Computed values

amorphous GaZnO_x (Ga/Zn = 1/2), O atom (bonded to 1 Ga and 3 Zn; 3.42 Å from the defect) at an O vacancy holding one H (charge +1; as H on metal; the missing O was bonded to 1 Ga and 2 Zn; nearest metals Ga at 1.7 Å, Zn at 1.9 Å, Zn at 3.3 Å, Zn at 3.3 Å and Ga at 3.3 Å) | r2SCAN (remark: not checked against measurements; a learned potential made the glass; without the cell's charged background, about 0.2 eV higher per unit of positive charge; with the core hole its sign may differ) | O 1s binding energy shift without final-state effects, relative to the O average in the defect-free film 0.19 eV | O 1s binding energy shift without final-state effects, relative to the same atom in the absence of the defect -0.17 eV
HfSiO4 (I4_1/amd), interstitial H atom adjacent to P substituting for Si, charge -1, spin 1/2, about C1 symmetry, nucleus: O with 1 Si at 1.63 Å and 2 Hf at 2.12 to 2.27 Å, 3.17 Å from the atom with the most spin | DD-PBE0 on HSE06 geometries (remark: this charge is never the stable one) | ¹⁷O isotropic hyperfine coupling constant -19.1 MHz | anisotropic ¹⁷O hyperfine coupling constant b (A∥ = a + 2b) -3.15 MHz | local spin population from Voronoi analysis 0.031 electrons
wurtzite-type Al0.67Sc0.33N(0001) capacitor with Ti-terminated TiN(111) electrodes at zero bias, 8 cation planes thick, ordered alloy with zigzag chains of the rarer cation, rock-salt TiN strained to fit the film, single domain, with 1/3 F added for each outermost cation at its top interface, polarized away from the top interface | RPBE on r2SCAN+rVV10 geometries (remark: not checked against measurements; the electrode is strained by up to 5.6%; an interface reacted; a band edge is near the Fermi level in r2SCAN+rVV10, so carriers may spill into the film) | out-of-plane electric field Ez inside the film (negative if antiparallel to P) 8.3 MV/cm
Zn2SnO4 (P4122), Ni on Sn's site | r2SCAN (remark: this charge state isn't settled) | nearest-neighbor Ni-O distance (charge state +2) 1.87 Å | Ni dopant offset from the lattice site at q = +2 0.21 Å
MgF2(110), ligand transfer F* + Ga(NMe2)3 → NMe2* + GaF(NMe2)2, which hands NMe2 to a top Mg atom (originally bonded to 5 F), 1.58 nm² cell | r2SCAN+rVV10 | TS Bader partial charge on the reacting Mg atom 1.77 e | TS Bader partial charge on the reacting F atom -0.85 e | TS Bader partial charge on the reacting Ga atom 1.81 e | TS Bader partial charge on the reacting N atom -1.24 e
amorphous HfO2/monolayer WS2 stack, interstitial H (charge +1; 0.5 Å into the amorphous HfO2 from the interface; nearest its centre are H at 0.0 Å, O at 1.0 Å and O at 2.3 Å) in a stack | PBEsol on HSE06+D3(BJ) geometries (remark: atoms' shifts narrowly missed their lab check; one small model of the interface) | initial-state shift in the 1s binding energy of one oxygen atom caused by the defect centered 3.1 Å away 0.35 eV | initial-state shift in the 4f binding energy of one hafnium atom caused by the defect centered 3.1 Å away -0.06 eV | initial-state shift in the 2p binding energy of one sulfur atom caused by the defect centered 3.3 Å away 0.07 eV | initial-state shift in the 1s binding energy of one oxygen atom caused by the defect centered 3.3 Å away 0.15 eV | initial-state shift in the 1s binding energy of one oxygen atom caused by the defect centered 3.5 Å away 0.28 eV | initial-state shift in the 1s binding energy of one oxygen atom caused by the defect centered 3.7 Å away 0.29 eV
normal Al-O bond in the near-interface region of Al2O3 on Si(001), 1.8 Å into the amorphous Al2O3 from interface 1, the upper (001) face of Si against Al2O3, total charge 0, reaction: Al-O + H2 → Al-H + H-O | r2SCAN+rVV10 (remark: one path at one site in one model; not checked against measurements) | forward activation energy 1.45 eV | reverse activation energy 0.46 eV | reaction energy, ΔE 0.99 eV
GaN:Mg,Si (8.33 and 8.33 cat%, respectively), layered hexagonal structure with the layers fixed flat, film constrained in plane to the (0001) net of the wurtzite phase, equibiaxial strain -2%, alloy modeled by one Ga40Mg4Si4N48 SQS | HSE06 on r2SCAN+rVV10 geometries (remark: not checked against measurements) | valence band maximum relative to that of the wurtzite film, aligned at the anions -0.06 eV | bottom of the conduction band relative to that in the wurtzite film after aligning at the anion sites -0.12 eV
free-standing (011) slab of antipolar orthorhombic (Pbca) ZrO2 with 8 cation layers, reference cell for hkl: 10.1 × 5.3 × 5.1 Å, adsorbate loading per face: 6 H2O per 74 Å² | one-shot HSE06 on r2SCAN+rVV10 orbitals and geometries (remark: the same calculation in r2SCAN+rVV10 missed its lab check) | specific surface energy (mean of both faces, relative to the crystal and free H2O at 0 K) -0.07 J/m²
CHOH on acac-precovered Ir(111) (1.9 acac/nm²), 1.61 nm² cell, acac: acetylacetonate | optB88-vdW//rev-vdW-DF2 (remark: the same calculation in rev-vdW-DF2 missed its lab check on clean surfaces) | formation energy relative to CH4(g), H2O(g) and H2(g) 0.93 eV
ZrC (Fm-3m), Pd diffusing by the vacancy mechanism, substitutional on the Zr site, paired with V_Zr | RPBE on r2SCAN geometries (remark: not checked against measurements) | binding energy of the solute–vacancy pair (positive values mean binding) 2.71 eV
additional F atom in a-W4N, mean of the supercells, without zero-point correction | RPBE on rescaled r2SCAN geometries (remark: not checked against measurements; a most stable site has a host atom moved to another place, and a lower one may have been missed; the glass itself settled at a site, which makes this unsure; a cell of the glass isn't fully settled; a learned potential made the glass) | solution energy per atom at the most stable site relative to F2 gas -1.74 eV
Co(0001) with an adatom, reaction Co(HCOO)2* → Co(HCOO)2(g) at the added Co atom (originally bonded to 3 Co), surface unit cell of 1.31 nm² | rev-vdW-DF2//r2SCAN+rVV10 (remark: not checked against measurements; a state may be metastable) | E_des(etch product) 3.26 eV
gas-phase ligand exchange Ti(CH3)2Cp2 + SiH3N(CH3)2 → Ti(N(CH3)2)(CH3)Cp2 + SiH3CH3 | PW6B95-D3(BJ)//ωB97X-D3(BJ) (remark: not checked against measurements) | Δ‡H at 298 K (singlet PES, referenced to separated reactants) 134.5 kJ/mol
ZB GaAs, Os substituting for Ga, charge 0, spin 1/2, about C3v symmetry, nucleus: As with 1 Os at 2.40 Å and 3 Ga at 2.46 Å, 2.4 Å from the atom with the most spin | PBEsol on HSE06 geometries (remark: sensitive to the k-mesh; the isotropic part lacks core polarization; in a test radical the isotropic part was over 25% off the all-electron value) | ⁷⁵As isotropic hfcc 99.0 MHz | axial component T of the As-75 hyperfine tensor (A∥ = a_iso + 2T) 19.9 MHz
diamond(111), with one H on each top C atom, after adsorbing 1.1 O per nm², reaction H2O(g) → O(surface) + H2(g), surface unit cell of 0.88 nm² | RPBE//r2SCAN+rVV10 (remark: r2SCAN+rVV10 missed its lab check on metals) | ΔEr averaged over coverage from 0 to this value 1.16 eV